Relaxed structures from a DFT study of Ir(MeCp)(chd) adsorbed on Ir(211) precovered with 7.7 O per nm²

They can include metastable forms and reference structures, such as a clean host or a free molecule. Learned potentials proposed many of the starting structures, and made any amorphous part.

A slab (C12H15Ir121O14), relaxed in rev-vdW-DF2 with the first 60 atoms held:
162
Lattice="13.643 0 0 -2.7286 13.3674 0 0 0 30" pbc="T T F"
Ir 6.822 0 6
Ir -0.273 1.337 6
Ir 6.276 2.674 6
Ir -0.819 4.01 6
Ir 5.73 5.347 6
Ir -1.364 6.684 6
Ir 5.184 8.02 6
Ir -1.91 9.357 6
Ir 4.639 10.694 6
Ir -2.456 12.031 6
Ir 2.183 0.446 6.788
Ir 8.732 1.782 6.788
Ir 1.637 3.119 6.788
Ir 8.186 4.456 6.788
Ir 1.091 5.792 6.788
Ir 7.64 7.129 6.788
Ir 0.546 8.466 6.788
Ir 7.094 9.803 6.788
Ir 0 11.139 6.788
Ir 6.549 12.476 6.788
Ir 11.187 0.891 7.575
Ir 4.093 2.228 7.575
Ir 10.642 3.565 7.575
Ir 3.547 4.901 7.575
Ir 10.096 6.238 7.575
Ir 3.002 7.575 7.575
Ir 9.55 8.912 7.575
Ir 2.456 10.248 7.575
Ir 9.004 11.585 7.575
Ir 1.91 12.922 7.575
Ir 0 0 8.363
Ir 6.549 1.337 8.363
Ir -0.546 2.674 8.363
Ir 6.003 4.01 8.363
Ir -1.091 5.347 8.363
Ir 5.457 6.684 8.363
Ir -1.637 8.02 8.363
Ir 4.912 9.357 8.363
Ir -2.183 10.694 8.363
Ir 4.366 12.031 8.363
Ir 9.004 0.446 9.151
Ir 1.91 1.782 9.151
Ir 8.459 3.119 9.151
Ir 1.364 4.456 9.151
Ir 7.913 5.792 9.151
Ir 0.819 7.129 9.151
Ir 7.367 8.466 9.151
Ir 0.273 9.803 9.151
Ir 6.822 11.139 9.151
Ir -0.273 12.476 9.151
Ir 4.366 0.891 9.938
Ir 10.914 2.228 9.938
Ir 3.82 3.565 9.938
Ir 10.369 4.901 9.938
Ir 3.274 6.238 9.938
Ir 9.823 7.575 9.938
Ir 2.729 8.912 9.938
Ir 9.277 10.248 9.938
Ir 2.183 11.585 9.938
Ir 8.732 12.922 9.938
Ir 13.355 1.335 10.738
Ir 6.248 2.669 10.698
Ir 12.803 3.992 10.723
Ir 5.712 5.35 10.712
Ir 12.259 6.684 10.712
Ir 5.175 8.011 10.708
Ir 11.71 9.359 10.721
Ir 4.61 10.694 10.713
Ir 11.173 12.032 10.711
Ir 4.07 13.356 10.713
Ir 2.167 0.449 11.453
Ir 8.693 1.788 11.516
Ir 1.64 3.13 11.463
Ir 8.155 4.445 11.496
Ir 1.076 5.791 11.472
Ir 7.629 7.134 11.516
Ir 0.54 8.45 11.481
Ir 7.072 9.791 11.519
Ir -0.023 11.126 11.482
Ir 6.527 12.495 11.452
Ir 11.191 0.911 12.276
Ir 4.055 2.225 12.306
Ir 10.649 3.566 12.268
Ir 3.531 4.906 12.291
Ir 10.101 6.244 12.284
Ir 3.008 7.571 12.278
Ir 9.569 8.881 12.307
Ir 2.448 10.243 12.3
Ir 9.009 11.578 12.282
Ir 1.899 12.911 12.291
Ir 4.884 9.326 13.047
Ir 6.49 1.347 13.053
Ir 5.966 3.992 13.058
Ir 12.523 5.358 13.057
Ir 5.454 6.679 13.093
Ir -1.601 8.022 13.119
Ir 4.307 12.016 13.144
Ir 10.902 13.31 13.148
Ir 13.034 2.682 13.186
Ir -2.178 10.664 13.169
Ir 7.867 5.756 13.791
Ir 0.774 7.136 13.835
Ir 0.26 9.769 13.785
Ir 6.8 11.216 13.755
Ir -0.256 12.458 13.771
Ir 8.915 0.44 13.871
Ir 1.906 1.817 13.883
Ir 8.34 3.132 13.932
Ir 1.368 4.464 13.865
Ir 7.339 8.431 13.954
Ir 9.182 10.301 14.538
Ir 10.451 4.894 14.644
Ir 8.721 12.87 14.584
Ir 4.431 0.929 14.666
Ir 10.885 2.225 14.659
Ir 3.94 3.551 14.679
Ir 3.405 6.282 14.661
Ir 9.864 7.595 14.654
Ir 2.788 8.931 14.654
Ir 2.13 11.566 14.661
O 1.15 0.159 14.873
O 0.495 2.919 14.888
O 5.391 12.167 14.898
O 1.245 5.916 15.317
O 8.908 1.802 15.363
O 8.299 4.589 15.361
O 10.937 6.38 15.762
O 11.664 0.807 15.882
O 11.245 3.651 15.906
O 4.086 4.975 15.947
O 3.561 7.735 15.946
Ir 11.269 9.633 15.882
O 4.445 2.282 16.049
O 2.708 10.318 16.018
O 2.143 12.968 16
C 7.389 7.835 16.106
C 7.02 9.208 16.054
H 5.994 9.567 16.164
H 6.687 7.015 16.27
H 0.501 9.125 16.394
C 8.197 10.054 16.44
H -0.302 11.584 16.414
C 8.823 7.748 16.501
C 9.278 9.115 16.896
C -0.416 9.429 16.9
C -0.853 10.789 16.917
H 7.103 11.889 16.866
H 9.132 6.895 17.113
H -1.178 7.438 17.255
C 7.889 11.256 17.305
H 11.074 11.984 17.434
C -1.336 8.498 17.475
H 8.774 11.879 17.485
C -2.112 10.998 17.566
H 9.571 9.234 17.939
H 7.509 10.908 18.284
C 11.723 8.832 18.833
C 11.333 10.322 18.912
H 10.865 8.174 19.041
H 10.301 10.456 19.269
H -1.164 8.578 19.596
H -1.677 10.859 19.639
